DFT results

Compound, Symmetry, Theory, Result
Co2HfAl, Fm-3m, r2SCAN, largest spin moment within a sphere 1.17 μB
NiIr2Se5 (nickel iridium selenide), "Cmcm, #63", r2SCAN+rVV10, largest spin moment within a sphere 0.62 μB
Zr2Co3Ga4, Fmmm, r2SCAN, largest spin moment within a sphere 1.11 μB
Sc4Cr2Si3C3, C2/c, r2SCAN, largest spin moment within a sphere 1.33 μB; best other order less best altermagnet -37 meV per magnetic atom
stannite-type Cu2FeGeSe4, -, r2SCAN, largest spin moment within a sphere 3.28 μB
Na6VBr6Cl2, "Fm-3m, #225", r2SCAN+U+rVV10, largest spin moment within a sphere 2.61 μB
Mn6Ga2CN, "Fm-3m, #225", r2SCAN, largest spin moment within a sphere 2.95 μB; best other order less best altermagnet -71 meV per magnetic atom
K2TcI6, P21/c, r2SCAN+rVV10, largest spin moment within a sphere 2.36 μB; mean spin splitting in the top 1 eV of filled states 0.015 eV; mean spin splitting in the bottom 1 eV of empty states 0.006 eV; best other order less best altermagnet 0.7 meV per magnetic atom
Ti-Co-Zn compound TiCo2Zn, "Fm-3m, #225", r2SCAN, largest spin moment within a sphere 1.15 μB
BiGaRuO6 (bismuth gallium ruthenium oxide), "P42nm, #102", r2SCAN, largest spin moment within a sphere 1.15 μB; best other order less best altermagnet -18 meV per magnetic atom
CrGeVO6, P42nm, r2SCAN+U, largest spin moment within a sphere 2.33 μB; best other order less best altermagnet -0.6 meV per magnetic atom
Pu2Ir3Si, R-3m, r2SCAN, largest spin moment within a sphere 4.40 μB